Computed values

In2Ga3As5(11-20) surface (R3m), thickness t = 6.2 Å by r2SCAN+D3(BJ) (remark: doubtful: it includes the strain energy of another functional's geometry) → specific surface energy 0.8 J m-2
Sn2SSe(100) surface (Pmn21), thickness t = 6.2 Å by MACE-MPA-0 (machine-learned potential) → specific surface energy 0.4 J m-2
NaAuPb(110) surface (Fmmm), thickness t = 4.9 Å by optB88-vdW (remark: doubtful: it includes the strain energy of another functional's geometry) → specific surface energy 0.5 J m-2
2H-ScCuO2 (P63/mmc), (11-20) surface, 4.9 Å film by PBE → specific surface energy 1.1 J m-2
SiC(11-20) surface (P3m1), thickness t = 4.6 Å by non-SCC DFTB (tight binding) → specific surface energy 2.6 J m-2 [expt.: SiC (phase not stated): mean surface energy = 2.8 J/m² (ceramic)]
MoPt2-type VPt2(001) surface, thickness t = 4.2 Å by PBE → specific surface energy 2.2 J m-2
AuSn3(110) surface (P4/mmm), thickness t = 8.4 Å by PBEsol → specific surface energy 0.5 J m-2
BaFe2S3(110) surface (Cmcm), thickness t = 20.3 Å by MACE-MPA-0 (machine-learned potential) → specific surface energy 0.3 J m-2
stishovite (SiO2) (P42/mnm), (110) facet, thickness t = 5.9 Å by PBE (remark: doubtful: it includes the strain energy of another functional's geometry) → specific surface energy 0.8 J m-2 [expt.: SiO2 (amorphous, fused silica): mean surface energy = 0.3 J/m² (approximate, solid-vapour)]
WAs2(100) surface (C2/m), thickness t = 8.0 Å by WC (remark: doubtful: it includes the strain energy of another functional's geometry) → specific surface energy 1.5 J m-2
AlSb (F-43m), (110) surface, 8.8 Å film by PBE → specific surface energy 0.5 J m-2
Ba2GeSi(010) surface (Amm2), thickness t = 10.0 Å by PBEsol → specific surface energy 0.8 J m-2
Ta3CN2(010) surface (Amm2), thickness t = 9.2 Å by PET-MAD-S 1.6 (machine-learned potential) → specific surface energy 3.1 J m-2
CaN2(100) surface (I4/mmm), thickness t = 8.9 Å by PBEsol → specific surface energy 0.7 J m-2
Al (Fm-3m), (001) surface, 8.0 Å film by MACE-MPA-0 (machine-learned potential) → specific surface energy 1.0 J m-2 [expt.: Al (Fm-3m): mean surface energy = 0.98 J/m² (crystal-vapor)]
bcc In(001) surface, thickness t = 9.3 Å by PBEsol → specific surface energy 0.5 J m-2 [expt.: In (I4/mmm): mean surface energy = 0.63 J/m² (generally measured just below the melting point)]